r2SCAN, from the optical spectrum predicts that TmCo2Ga3 (Cmcm) has a plasma energy of the free electrons of 2.91 eV. r2SCAN, from the optical spectrum predicts that Ni2Pa3B2N3 (I4/mmm) has a plasma energy of the free electrons of 3.00 eV. r2SCAN, from the optical spectrum gives TiTaN (No. 129) a plasma energy of the free electrons of 3.75 eV. r2SCAN, from the optical spectrum predicts that Ga$_{5}$Ge (No. 65) has a plasma energy of the free electrons of 10.86 eV. r2SCAN, from the optical spectrum predicts that La2Te (I4/mmm) has a plasma energy of the free electrons of 3.46 eV. r2SCAN, from the optical spectrum predicts that Mn3Si (Fm-3m) has a plasma energy of the free electrons of 3.15 eV. r2SCAN, from the optical spectrum predicts that Sc3TeSe3 (I4132) has a plasma energy of the free electrons of 2.33 eV. r2SCAN+rVV10, from the optical spectrum predicts that Sc$_{4}$TeS$_{2}$ (No. 166) has a plasma energy of the free electrons of 2.33 eV. r2SCAN, from the optical spectrum gives BiPdS (No. 198) a plasma energy of the free electrons of 2.46 eV. r2SCAN, from the optical spectrum gives CrB-type YGe a plasma energy of the free electrons of 3.85 eV. r2SCAN, from the optical spectrum predicts that inverse perovskite PbNd3N has a plasma energy of the free electrons of 4.10 eV. r2SCAN, from the optical spectrum gives Er2Cu2Pb (P4/mbm) a plasma energy of the free electrons of 4.26 eV. r2SCAN, from the optical spectrum predicts that Zr$_{9}$Re$_{4}$P (No. 194) has a plasma energy of the free electrons of 1.95 eV. r2SCAN, from the optical spectrum predicts that D019 Mn$_{3}$Ge has a plasma energy of the free electrons of 3.04 eV. r2SCAN, from the optical spectrum predicts that Sc3GeTe2 (Fddd) has a plasma energy of the free electrons of 2.98 eV. r2SCAN+rVV10, from the optical spectrum predicts that Nd$_{4}$GaTe$_{3}$ (No. 13) has a plasma energy of the free electrons of 2.80 eV. r2SCAN+rVV10, from the optical spectrum predicts that Zr5InBi3 (P63/mcm) has a plasma energy of the free electrons of 2.26 eV. r2SCAN, from the optical spectrum gives Bi2O2(BO3) (Cmc21) a plasma energy of the free electrons of 2.19 eV. r2SCAN, from the optical spectrum gives Pd8AuTe2 (C2/m) a plasma energy of the free electrons of 3.86 eV. r2SCAN, from the optical spectrum predicts that Hf$_{3}$Nb$_{2}$Ga$_{3}$ (No. 193) has a plasma energy of the free electrons of 2.51 eV. r2SCAN, from the optical spectrum gives niobium monoxide (No. 221) a plasma energy of the free electrons of 5.37 eV. r2SCAN, from the optical spectrum predicts that MgPdAu4 (C2/m) has a plasma energy of the free electrons of 6.73 eV. r2SCAN, from the optical spectrum gives Ti3AlO (Cmcm) a plasma energy of the free electrons of 3.06 eV. r2SCAN, from the optical spectrum gives Ca3Zn4Ge4 (Immm) (wavelength: 920, thickness: 10) a plasma energy of the free electrons of 2.42 eV.